Calculated properties

crystal & case & theory & remark & lowest-formation-energy charge state with the Fermi level at the valence band edge of 4H-SiC [e] & most stable charge state when E_F lies at the CBM of 4H-SiC [e] \\
\hline
a Si dangling bond (backed by three C) near the interface of SiO2 on 4H-SiC(1-100) & 0.3 Å into the 4H-SiC from interface 1 & TASK & one site in one model; shallow levels aren't counted & 1 & -1 \\